Calculated properties

Compound	Space group	System	Functional	Remark	Surface energy [J/m2]
zinc tin nitride	P-6m2	(11-20)-oriented surface, 5.5 Å film	PET-OMAD-S (machine-learned potential)	-	1.09
chalcopyrite-type zinc silicon phosphide	-	(110)-oriented surface, 7.6 Å film	DFT-LDA	doubtful: it includes the strain energy of another functional's geometry	1.08
AgAl	R-3m	(11-20)-oriented surface, 8.8 Å film	optB88-vdW	-	0.88
Co2GeSi	P21	(001) surface, 17.8 Å film	MACE-MPA-0 (machine-learned potential)	-	1.73
Ti3CN2	Cmmm	(010)-oriented surface, 6.4 Å film	PET-MAD-S 1.6 (machine-learned potential)	-	1.68
α-GeTe	R3m	(11-20) surface, 8.5 Å film	MS2	doubtful: it includes the strain energy of another functional's geometry	0.33
MnZnO2	P-6m2	(11-20)-oriented surface, 5.3 Å film	WC	not the ground state; doubtful: it includes the strain energy of another functional's geometry	1.09
In3PAsSb	Imm2	(100)-oriented surface, 8.9 Å film	SevenNet-0 (machine-learned potential)	-	0.36